Crystal; Case; Theory; Remark; Result
amorphous SiBCN with 8% H (modelled as Si28B24N54C8H10); reaction B-N + HF → B-F + H-N of one molecule with one B-N bond, at one 1.43 Å bond picked as typical, with the attacked B bonded to 3 N, and the leaving N to 3 B at angles of 111° and 123° to the bond; r²SCAN+rVV10; "the glass is a bond-switching model; this glass's gap and easiest reactions may be those of defects; the attacked bond doesn't fully break"; "zero-point correction to the transition-state energy (relative to the free gas and the empty glass) -0.03 eV; zero-point correction to the reaction energy (from the free gas and the empty glass) 0.12 eV"
am-In2O3; O atom (bonded to 4 In at 2.09 to 2.35 Å), defect-free, melt-quenched sample 3; r²SCAN with semicore states; "such values missed their lab check; a learned potential made the glass"; quadrupole coupling C_Q of ¹⁷O -3.66 MHz